DFT results

HfCl4 adsorbed on a full inhibitor layer of imidazole (bound by imidazole → C3H3N2* + ½ H2; 6.1 per nm²), less one molecule per cell, on clean W(110) (cell footprint 1.48 nm², gas pressure set to 10 Pa) was studied in transition-state theory on rev-vdW-DF2//r²SCAN+rVV10 (remark: not checked against measurements; the inhibitors move aside, over an unknown barrier; with estimated vibrations), where its log10 of the equilibrium fractional coverage by the intact molecule, ignoring reactions (250 °C) equals -4.1.

The reaction RuO4 → RuO3* + O* at a full inhibitor layer of 1-octanethiol (bound by OctSH → C8H17S* + ½ H2; 5.6 per nm²), less one molecule per cell, on clean (100) surface of TiN (cell footprint 1.78 nm², gas pressure set to 10 Pa) was studied in transition-state theory on rev-vdW-DF2//r²SCAN+rVV10 (remark: not checked against measurements; from a constrained structure, not a true saddle; the product can fall back, so it assumes a further step that takes 1 s; the reference layer relaxed to a lower form; with estimated vibrations), where its log10 of the net rate per site in s⁻¹, ignoring competing reactions (150 °C) equals -8.2, its log10 of the net rate per site in s⁻¹, ignoring competing reactions (250 °C) equals -6.5 and its log10 of the net rate per site in s⁻¹, ignoring competing reactions (350 °C) equals -5.3.